Relaxed structures from a DFT study of interstitial Ar at the perfect screw dislocation in Si (Fd-3m)

They can include metastable forms and reference structures, such as a clean host or a free molecule. Learned potentials proposed many of the starting structures, and made any amorphous part.

The defect in the dipole's cell (ArSi576), relaxed in r2SCAN:
577
Lattice="20.3435 -18.8596 1.9249 19.8426 18.8596 -1.9245 0 0 15.3992" pbc="T T T"
Si 28.862 9.857 -0.783
Si 13.279 8.958 -0.703
Si 13.276 6.604 -0.626
Si 26.626 6.747 -0.593
Si 26.63 9.097 -0.631
Si 15.505 9.742 -0.567
Si 15.515 12.09 -0.571
Si 19.962 9.034 -0.476
Si 22.179 9.85 -0.49
Si 22.181 12.207 -0.473
Si 17.724 12.92 -0.475
Si 24.4 13.024 -0.538
Si 17.755 5.864 -0.444
Si 24.416 5.932 -0.429
Si 19.968 6.679 -0.408
Si 17.717 15.276 -0.387
Si 17.776 3.511 -0.293
Si 19.927 16.093 -0.337
Si 22.208 2.76 -0.207
Si 24.406 3.578 -0.24
Si 19.878 18.445 -0.128
Si 15.735 0.355 -0.016
Si 22.286 0.405 -0.021
Si 34.587 3.459 -0.047
Si 13.571 -0.46 0.057
Si 26.685 -0.355 0.056
Si 5.609 0.451 0.061
Si 28.806 0.571 0.315
Si 5.506 2.794 0.319
Si 24.647 -3.504 0.404
Si 13.502 -2.819 0.371
Si 26.87 -2.691 0.539
Si 7.732 3.512 0.586
Si 11.315 -3.7 0.664
Si 7.713 5.885 0.689
Si 29.139 -6.67 0.825
Si 11.295 -6.019 0.755
Si 9.925 6.652 1.043
Si 9.921 9.015 0.959
Si 9.038 -6.649 1.139
Si 31.356 -5.902 1.145
Si 30.006 9.039 1.098
Si 31.35 -3.524 1.21
Si 29.996 6.667 1.188
Si 12.156 9.758 1.174
Si 14.405 5.837 1.348
Si 27.724 6.037 1.342
Si 25.52 9.871 1.325
Si 25.531 12.235 1.345
Si 14.386 12.882 1.317
Si 33.588 -2.803 1.385
Si 6.761 -2.645 1.391
Si 12.207 2.674 1.351
Si 16.625 8.982 1.381
Si 23.298 9.073 1.427
Si 18.84 9.798 1.442
Si 4.545 -3.475 1.499
Si 14.423 3.48 1.502
Si 27.746 3.726 1.513
Si 21.088 5.899 1.531
Si 16.628 6.63 1.452
Si 23.302 6.717 1.491
Si 18.838 12.152 1.453
Si 21.054 12.964 1.467
Si 10.291 -0.546 1.606
Si 33.514 -0.446 1.565
Ar 31.504 2.656 1.563
Si 21.038 15.317 1.57
Si 35.74 0.339 1.749
Si 18.889 2.722 1.671
Si 25.562 2.8 1.684
Si 21.086 3.542 1.682
Si 2.22 0.415 1.857
Si 12.41 0.352 1.889
Si 18.983 0.372 1.928
Si 25.513 0.433 1.904
Si 35.662 2.692 1.919
Si 16.778 -0.444 1.969
Si 23.343 -0.385 1.957
Si 6.686 -0.323 2.012
Si 19.234 -16.132 2.058
Si 21.424 -15.305 2.132
Si 21.276 -3.549 2.218
Si 16.827 -2.797 2.195
Si 4.397 3.58 2.245
Si 21.357 -12.953 2.299
Si 16.861 -12.249 2.342
Si 19.079 -6.714 2.338
Si 21.299 -5.903 2.349
Si 14.615 -3.601 2.301
Si 23.489 -2.73 2.269
Si 14.627 -13.071 2.428
Si 23.572 -12.146 2.386
Si 16.857 -9.885 2.416
Si 23.565 -9.789 2.428
Si 19.082 -9.072 2.37
Si 14.623 -5.957 2.432
Si 25.787 -6.627 2.509
Si 10.152 -2.763 2.528
Si 25.784 -8.982 2.568
Si 28.037 -3.489 2.577
Si 8.826 2.873 2.636
Si 12.394 -9.1 2.665
Si 12.406 -6.748 2.662
Si 28.023 -5.86 2.691
Si 8.719 0.571 2.923
Si 28.797 0.6 2.869
Si 11.058 5.848 3.038
Si 28.854 9.892 3.024
Si 32.502 -6.75 3.07
Si 7.913 -5.821 3.101
Si 31.098 5.899 3.14
Si 7.938 -3.462 3.18
Si 30.257 -2.769 3.167
Si 11.067 3.482 3.18
Si 13.28 6.631 3.228
Si 13.273 8.992 3.15
Si 26.632 9.106 3.24
Si 34.732 -3.629 3.298
Si 26.627 6.752 3.308
Si 15.501 9.767 3.278
Si 15.5 12.121 3.272
Si 24.4 13.01 3.3
Si 17.751 5.853 3.404
Si 24.412 5.94 3.423
Si 19.965 6.671 3.438
Si 19.962 9.027 3.372
Si 22.179 9.84 3.359
Si 22.182 12.196 3.374
Si 17.716 12.93 3.373
Si 36.936 -2.799 3.46
Si 3.401 -2.715 3.472
Si 15.557 2.689 3.488
Si 28.76 2.872 3.461
Si 17.705 15.285 3.461
Si 19.915 16.101 3.515
Si 36.91 -0.443 3.643
Si 22.206 2.76 3.622
Si 17.769 3.499 3.557
Si 24.401 3.584 3.567
Si 32.587 0.234 3.651
Si 39.115 0.373 3.737
Si 19.859 18.452 3.745
Si 3.258 -0.375 3.78
Si 26.776 -0.332 3.776
Si 15.606 0.347 3.842
Si 13.381 -0.465 3.938
Si 20.099 -0.415 3.881
Si 5.42 0.443 3.878
Si 22.288 0.408 3.869
Si 22.545 -16.094 4.029
Si 18.045 -15.351 3.959
Si 34.707 3.496 3.961
Si 17.945 -3.584 4.134
Si 20.157 -2.767 4.115
Si 30.423 -0.547 4.071
Si 18.005 -13.003 4.233
Si 20.225 -12.187 4.233
Si 13.489 -2.809 4.218
Si 5.5 2.8 4.174
Si 30.797 3.775 4.218
Si 24.694 -12.929 4.312
Si 20.214 -9.83 4.294
Si 22.437 -9.022 4.338
Si 15.743 -6.75 4.341
Si 22.433 -6.663 4.296
Si 17.962 -5.941 4.259
Si 24.636 -3.49 4.252
Si 15.736 -9.113 4.368
Si 24.656 -5.853 4.392
Si 26.857 -2.668 4.37
Si 13.49 -12.295 4.475
Si 26.913 -12.149 4.492
Si 13.51 -9.925 4.53
Si 26.908 -9.795 4.509
Si 11.256 -3.522 4.474
Si 32.705 2.444 4.462
Si 7.676 3.689 4.476
Si 11.255 -5.894 4.585
Si 7.673 6.006 4.555
Si 29.139 -6.69 4.678
Si 29.135 -9.046 4.755
Si 9.925 9.022 4.811
Si 9.923 6.665 4.888
Si 29.961 9.159 4.928
Si 9.028 -6.618 4.968
Si 31.392 -6.029 4.984
Si 31.409 -3.71 5.035
Si 29.945 6.84 5.006
Si 12.155 9.768 5.052
Si 33.645 -2.941 5.244
Si 6.772 -2.682 5.216
Si 12.215 2.643 5.227
Si 14.404 5.825 5.194
Si 27.754 5.928 5.206
Si 16.624 8.982 5.221
Si 25.509 9.895 5.175
Si 25.517 12.246 5.201
Si 14.395 12.862 5.202
Si 4.553 -3.495 5.337
Si 16.626 6.627 5.297
Si 23.294 6.715 5.344
Si 23.296 9.072 5.279
Si 18.841 9.798 5.287
Si 18.842 12.154 5.295
Si 21.06 12.969 5.311
Si 8.702 0.535 5.441
Si 14.428 3.463 5.354
Si 27.608 3.544 5.391
Si 21.082 5.901 5.38
Si 21.048 15.325 5.41
Si 33.754 -0.626 5.465
Si 18.896 2.725 5.518
Si 25.432 2.787 5.537
Si 21.101 3.546 5.527
Si 35.872 0.335 5.616
Si 6.58 -0.359 5.719
Si 25.675 0.443 5.724
Si 16.779 -0.444 5.771
Si 23.455 -0.383 5.8
Si 2.218 0.415 5.755
Si 18.968 0.374 5.753
Si 35.862 2.706 5.827
Si 19.21 -16.132 5.852
Si 21.412 -15.314 5.949
Si 12.304 0.32 5.883
Si 16.823 -2.794 6.035
Si 21.358 -12.962 6.142
Si 14.613 -3.6 6.144
Si 21.284 -3.54 6.072
Si 23.499 -2.725 6.127
Si 4.379 3.579 6.091
Si 16.888 -12.224 6.203
Si 23.574 -12.154 6.233
Si 19.094 -9.059 6.223
Si 19.087 -6.704 6.191
Si 21.306 -5.895 6.2
Si 14.671 -13.036 6.317
Si 16.873 -9.867 6.273
Si 23.561 -9.799 6.276
Si 14.626 -5.954 6.27
Si 8.837 2.757 6.344
Si 25.788 -9.017 6.411
Si 25.781 -6.656 6.353
Si 28.003 -3.506 6.4
Si 12.381 -9.08 6.483
Si 12.4 -6.724 6.459
Si 28.005 -5.872 6.535
Si 10.162 -2.88 6.521
Si 30.347 -0.565 6.587
Si 30.746 3.8 6.613
Si 10.269 -0.574 6.785
Si 32.654 2.472 6.85
Si 30.252 -2.875 6.875
Si 11.041 5.842 6.88
Si 31.082 6.075 6.89
Si 28.853 9.877 6.914
Si 32.501 -6.738 6.97
Si 7.904 -5.839 6.963
Si 11.037 3.475 7.003
Si 13.28 8.956 6.996
Si 7.911 -3.477 7.059
Si 13.276 6.602 7.073
Si 26.614 6.757 7.112
Si 26.624 9.106 7.07
Si 15.508 9.736 7.131
Si 15.519 12.081 7.127
Si 34.744 -3.658 7.196
Si 19.962 9.035 7.223
Si 22.179 9.85 7.208
Si 22.181 12.207 7.226
Si 17.727 12.915 7.224
Si 24.4 13.025 7.16
Si 36.941 -2.809 7.327
Si 3.42 -2.716 7.311
Si 32.485 0.181 7.256
Si 15.572 2.697 7.343
Si 28.737 2.841 7.345
Si 17.753 5.866 7.255
Si 24.406 5.935 7.272
Si 19.967 6.679 7.29
Si 17.723 15.27 7.311
Si 17.777 3.512 7.404
Si 19.931 16.091 7.362
Si 36.917 -0.456 7.539
Si 22.19 2.76 7.49
Si 24.381 3.581 7.457
Si 3.391 -0.372 7.637
Si 39.103 0.371 7.617
Si 19.887 18.442 7.571
Si 20.078 -0.414 7.71
Si 15.735 0.356 7.683
Si 22.282 0.406 7.678
Si 34.616 3.474 7.714
Si 18.187 -15.343 7.835
Si 13.572 -0.459 7.756
Si 26.681 -0.354 7.76
Si 5.61 0.451 7.758
Si 22.518 -16.09 7.876
Si 17.939 -3.574 7.981
Si 20.15 -2.764 7.961
Si 28.806 0.564 8.03
Si 5.506 2.794 8.015
Si 18.032 -12.998 8.086
Si 20.242 -12.179 8.083
Si 20.223 -9.826 8.144
Si 22.435 -6.665 8.146
Si 17.96 -5.929 8.108
Si 24.645 -3.504 8.104
Si 13.502 -2.817 8.069
Si 24.694 -12.928 8.169
Si 15.742 -9.086 8.216
Si 22.443 -9.02 8.188
Si 15.74 -6.73 8.191
Si 24.658 -5.863 8.239
Si 26.867 -2.69 8.24
Si 13.502 -12.214 8.312
Si 7.732 3.512 8.284
Si 26.907 -12.128 8.389
Si 13.508 -9.854 8.374
Si 26.905 -9.779 8.385
Si 11.315 -3.698 8.362
Si 7.713 5.885 8.388
Si 29.139 -6.673 8.524
Si 11.294 -6.016 8.453
Si 29.14 -9.037 8.606
Si 9.925 6.65 8.742
Si 9.921 9.013 8.659
Si 9.033 -6.635 8.836
Si 31.356 -5.908 8.845
Si 29.991 9.087 8.804
Si 31.353 -3.532 8.909
Si 29.975 6.733 8.889
Si 12.156 9.754 8.873
Si 14.406 5.837 9.049
Si 27.716 6.049 9.044
Si 25.515 9.878 9.026
Si 25.528 12.24 9.046
Si 14.392 12.865 9.018
Si 33.604 -2.846 9.082
Si 6.761 -2.646 9.089
Si 12.208 2.674 9.051
Si 16.625 8.982 9.084
Si 23.295 9.076 9.128
Si 18.841 9.796 9.143
Si 4.544 -3.474 9.198
Si 14.425 3.48 9.203
Si 27.68 3.735 9.219
Si 21.082 5.9 9.231
Si 16.628 6.63 9.154
Si 23.295 6.72 9.192
Si 18.839 12.151 9.154
Si 21.054 12.964 9.168
Si 10.291 -0.545 9.304
Si 33.537 -0.504 9.256
Si 21.039 15.317 9.272
Si 35.75 0.333 9.446
Si 18.883 2.723 9.371
Si 25.515 2.801 9.386
Si 21.077 3.544 9.383
Si 2.226 0.414 9.556
Si 12.41 0.352 9.589
Si 18.982 0.373 9.627
Si 25.504 0.434 9.604
Si 35.736 2.693 9.62
Si 19.257 -16.134 9.747
Si 16.777 -0.442 9.668
Si 23.337 -0.387 9.657
Si 6.686 -0.323 9.711
Si 21.441 -15.304 9.825
Si 21.275 -3.549 9.918
Si 16.828 -2.795 9.895
Si 4.402 3.58 9.944
Si 21.362 -12.952 9.997
Si 16.873 -12.241 10.044
Si 19.081 -6.711 10.038
Si 21.3 -5.903 10.048
Si 14.616 -3.597 10
Si 23.486 -2.731 9.968
Si 14.642 -13.055 10.139
Si 23.575 -12.145 10.084
Si 16.863 -9.879 10.117
Si 23.566 -9.789 10.127
Si 19.087 -9.068 10.07
Si 14.624 -5.952 10.131
Si 25.788 -6.628 10.208
Si 10.152 -2.761 10.228
Si 25.785 -8.983 10.267
Si 28.037 -3.492 10.275
Si 8.824 2.873 10.336
Si 12.391 -9.087 10.367
Si 12.406 -6.738 10.362
Si 28.024 -5.862 10.39
Si 8.719 0.571 10.623
Si 28.797 0.583 10.556
Si 11.058 5.847 10.738
Si 28.845 9.912 10.734
Si 32.503 -6.755 10.77
Si 7.911 -5.814 10.803
Si 31.104 5.934 10.785
Si 7.937 -3.458 10.881
Si 30.257 -2.775 10.864
Si 11.066 3.482 10.88
Si 13.28 6.63 10.929
Si 13.273 8.992 10.851
Si 26.627 9.116 10.941
Si 34.745 -3.653 10.998
Si 26.619 6.762 11.006
Si 15.502 9.766 10.982
Si 15.5 12.12 10.98
Si 24.399 13.011 11.002
Si 28.747 2.856 11.097
Si 17.751 5.853 11.106
Si 24.406 5.944 11.124
Si 19.964 6.671 11.141
Si 19.961 9.027 11.075
Si 22.178 9.841 11.061
Si 22.181 12.197 11.076
Si 17.717 12.928 11.075
Si 36.943 -2.808 11.158
Si 3.402 -2.716 11.173
Si 15.557 2.69 11.19
Si 17.705 15.284 11.164
Si 19.915 16.1 11.217
Si 36.922 -0.451 11.336
Si 32.592 0.19 11.288
Si 22.193 2.761 11.326
Si 17.769 3.5 11.26
Si 24.381 3.588 11.274
Si 39.125 0.37 11.434
Si 19.858 18.451 11.448
Si 3.259 -0.376 11.481
Si 26.772 -0.337 11.472
Si 15.606 0.348 11.543
Si 13.382 -0.464 11.639
Si 20.097 -0.415 11.581
Si 5.42 0.442 11.579
Si 22.285 0.409 11.569
Si 34.764 3.51 11.615
Si 22.553 -16.095 11.727
Si 18.098 -15.35 11.654
Si 30.831 3.748 11.659
Si 17.946 -3.582 11.834
Si 20.157 -2.767 11.815
Si 30.424 -0.551 11.762
Si 18.018 -13.001 11.931
Si 20.235 -12.184 11.933
Si 13.489 -2.806 11.918
Si 32.746 2.433 11.898
Si 5.498 2.799 11.876
Si 24.695 -12.929 12.012
Si 20.218 -9.827 11.993
Si 22.44 -9.02 12.038
Si 15.745 -6.744 12.04
Si 22.434 -6.663 11.996
Si 17.964 -5.938 11.959
Si 24.635 -3.492 11.951
Si 15.74 -9.105 12.067
Si 24.657 -5.854 12.091
Si 26.856 -2.671 12.068
Si 13.501 -12.275 12.165
Si 26.914 -12.149 12.192
Si 13.514 -9.909 12.229
Si 26.908 -9.796 12.208
Si 11.256 -3.517 12.174
Si 7.675 3.689 12.177
Si 11.254 -5.888 12.287
Si 7.672 6.006 12.256
Si 29.14 -6.691 12.377
Si 29.135 -9.047 12.454
Si 9.925 9.024 12.511
Si 9.922 6.666 12.588
Si 29.963 9.152 12.621
Si 9.024 -6.603 12.675
Si 31.392 -6.031 12.683
Si 31.41 -3.713 12.732
Si 29.952 6.831 12.682
Si 12.155 9.77 12.752
Si 33.649 -2.951 12.931
Si 6.772 -2.682 12.919
Si 12.214 2.643 12.928
Si 14.403 5.825 12.895
Si 27.759 5.925 12.887
Si 16.623 8.982 12.925
Si 25.508 9.896 12.88
Si 25.517 12.247 12.903
Si 14.39 12.876 12.906
Si 4.552 -3.494 13.039
Si 16.626 6.627 12.999
Si 23.295 6.715 13.047
Si 23.296 9.072 12.982
Si 18.84 9.798 12.99
Si 18.841 12.155 12.998
Si 21.059 12.97 13.013
Si 33.765 -0.637 13.119
Si 8.701 0.534 13.142
Si 14.427 3.463 13.056
Si 27.62 3.54 13.051
Si 21.083 5.901 13.083
Si 21.047 15.325 13.113
Si 18.897 2.725 13.222
Si 25.442 2.787 13.226
Si 21.101 3.546 13.235
Si 35.878 0.331 13.298
Si 6.58 -0.359 13.421
Si 25.677 0.442 13.421
Si 16.779 -0.444 13.471
Si 23.456 -0.383 13.499
Si 2.217 0.414 13.457
Si 18.969 0.373 13.455
Si 35.876 2.702 13.499
Si 19.235 -16.135 13.555
Si 12.304 0.32 13.584
Si 21.428 -15.314 13.651
Si 16.823 -2.793 13.735
Si 21.362 -12.961 13.843
Si 14.613 -3.599 13.844
Si 21.285 -3.54 13.772
Si 23.5 -2.725 13.826
Si 4.378 3.578 13.797
Si 16.895 -12.222 13.898
Si 23.577 -12.153 13.934
Si 19.096 -9.057 13.922
Si 19.088 -6.702 13.891
Si 21.308 -5.894 13.9
Si 14.678 -13.031 14.004
Si 16.876 -9.865 13.971
Si 23.563 -9.798 13.976
Si 14.626 -5.953 13.97
Si 8.836 2.757 14.045
Si 25.789 -9.016 14.111
Si 25.782 -6.655 14.052
Si 28.006 -3.504 14.097
Si 30.767 3.76 14.07
Si 12.381 -9.076 14.182
Si 12.4 -6.722 14.159
Si 28.006 -5.87 14.233
Si 10.162 -2.88 14.223
Si 30.359 -0.562 14.278
Si 32.696 2.453 14.273
Si 10.269 -0.574 14.486
Si 31.086 6.016 14.546
Si 30.255 -2.87 14.571
Si 11.041 5.843 14.581
Si 32.5 -6.736 14.67
Si 7.904 -5.838 14.671
Si 11.036 3.476 14.703
Si 7.912 -3.476 14.764
Si 34.734 -3.639 14.902
Si 32.508 0.199 14.891
Si 36.936 -2.804 15.027
Si 3.419 -2.716 15.013
Si 15.572 2.696 15.044
Si 28.777 2.846 14.984
Si 36.906 -0.45 15.236
Si 3.389 -0.372 15.339
Si 39.094 0.373 15.318
Si 20.08 -0.414 15.41
Si 18.196 -15.343 15.527
Si 22.516 -16.091 15.585
Si 17.939 -3.575 15.681
Si 20.151 -2.764 15.661
Si 18.03 -13 15.785
Si 20.24 -12.179 15.782
Si 20.223 -9.826 15.843
Si 22.435 -6.664 15.846
Si 17.96 -5.931 15.808
Si 24.694 -12.928 15.871
Si 15.741 -9.09 15.913
Si 22.443 -9.02 15.888
Si 15.74 -6.733 15.89
Si 24.658 -5.863 15.939
Si 13.499 -12.223 15.998
Si 26.907 -12.127 16.09
Si 13.508 -9.862 16.068
Si 26.906 -9.777 16.086
Si 29.141 -9.034 16.306
